lead strontium tin oxide (PbSrSn2O6) (I-42m, No. 121) was studied in DFT-r2SCAN, where its ΔHf equals -2.03 eV atom⁻¹.